First-principles data

## Cu3N (copper nitride) (P6322), using the Ni3N cell parameters
r2SCAN meta-GGA results
density of states within about 0.2 eV of the Fermi level: 0.333 states/eV per atom

## HfIr2Ga intermetallic (I4/mmm)
TM results
volume: 15.4 Å³ per atom

## ordered In0.5Al0.5Sb0.25As0.75 (P-4m2)
PET-OMat-S (machine-learned potential) results
shear modulus (Hill average): 26.32 GPa
Young's modulus (Hill average): 67.70 GPa
elastic constant C11: 92.32 GPa
elastic constant C12: 24.91 GPa
elastic constant C13: 41.39 GPa
elastic constant C33: 75.18 GPa

## YTiBr6 (R3)
BEEF-vdW results
remark: doubtful: the cell and its end members may not have kept one structure
energy of mixing from YBr3 and TiBr3 in the R-3 structure: 25.47 meV/atom